## Cd1 Lu4 Pt1 (F-43m), neutral Cd_i, vs. pure elements, 24 atoms/cell
r²SCAN results
defect formation energy: 1.44 eV

## Ir1 Nb4 Ru5 (P-1), neutral Va_Nb (12-fold site), vs. pure elements, 30 atoms/cell
PBEsol results
defect formation energy: 3.19 eV